Calculated properties

monoclinic Cd₂Zn₈TeS₅Se₄ (space group #6)
functional: DFT (PBEsol)
remark: doubtful: it includes the strain energy of another functional's geometry
energy of mixing ΔE_mix (reference states: CdZn₄S₃Se₂ and CdZn₄Te₃Se₂, both in space group Cm): 2.053 meV/atom